DFT results

Ag6NbVO8 (C2) by PBEsol -> hole mass (harmonic mean over directions) 1.303 m_e, energy of mixing from Ag3VO4 and Ag3NbO4 in the C2/c structure 0.835 meV/atom
orthorhombic SnHfO4 (Cmmm, No. 65), neutral V_Hf defect, periodic cell with 24 atoms by PBEsol -> net spin moment of the cell 3.937 μB, largest spin moment on one atom 0.595 μB
trigonal Mg4S2SeTe (P3m1, No. 156), neutral V_Mg defect (next to 3 S and 1 Se), periodic cell with 32 atoms by PBE -> mean outward shift of the defect site's first shell of neighbours 0.059 Å, largest shift of a host atom 0.158 Å
alpha-quartz GeO2 (P3221), (0001) surface, 9.5 Å film by rigid-ion Morse (force field) -> surface energy 1.22 J/m2